1. SH/H-terminated Ge(100)-(2×1) (one of each per dimer, all SH on the same side of the dimer row), W atom (in F5W; bonded to 5 F, and to S of the surface) of the adsorbed product of the step S-H* + WF6 → S-WF5* + HF, θ = 0.78 nm⁻²: PBEsol ΔSCF on r2SCAN+rVV10 geometries (remark: not checked against measurements; the product may have lower forms; less sure, as electrons probably drifted into a level that the hole pulls down; less sure for a transition metal in a compound) W 4f7/2 BE shift from W with 6 bonded F neighbors in WF6 vapor -5.30 eV
2. bare cubic TaN(100), distorted, W atom (bonded to 5 Cl, and to N and 2 Ta of the surface) of intact adsorbed WCl5, coverage 0.65 per nm²: RPBE ΔSCF on r2SCAN+rVV10 geometries (remark: not checked against measurements; the thin slab distorts; the surface is metastable, as it has a lower form; the slab is probably too thin, so it may be 0.4 eV off; less sure for a transition metal in a compound) shift in W 4f7/2 core ionisation energy (binding energy plus adsorbate-free surface work function) relative to tungsten attached to 6 F in WF6 gas -10.02 eV
3. bare Al(111), W atom (bonded to 6 F, and to Al of the surface) of intact adsorbed WF6, coverage 0.91 per nm²: r2SCAN ΔSCF on r2SCAN+rVV10 geometries (remark: not checked against measurements; partly dissociated, with a bond stretched by over 18%; at best metastable, as a reacted form is lower; about the mean of a spin-split line; less sure for a transition metal in a compound) shift in W 4f7/2 core ionisation energy (binding energy plus adsorbate-free surface work function) relative to tungsten attached to 6 F in WF6 gas -8.70 eV, initial-state W 4f7/2 binding energy shift (vs. W bound to 6 F in gaseous WF6, work function of the adsorbate-free surface added) -3.66 eV, final-state (FS) term of the W 4f7/2 CLS (ref. W bound to 6 F in WF6 gas, adsorbate-free surface WF added) -5.04 eV
4. pristine iridium (111) substrate, W atom (in Cl4W; bonded to 4 Cl, and to 2 Ir of the surface) of the adsorbed product of the step WCl5 → WCl4* + Cl*, θ = 0.98 nm⁻²: PBEsol ΔSCF on r2SCAN+rVV10 geometries (remark: not checked against measurements; the product may have lower forms; about the mean of a spin-split line; less sure for a transition metal in a compound) shift in W 4f7/2 core ionisation energy (binding energy plus adsorbate-free surface work function) relative to tungsten attached to 6 F in WF6 gas -7.15 eV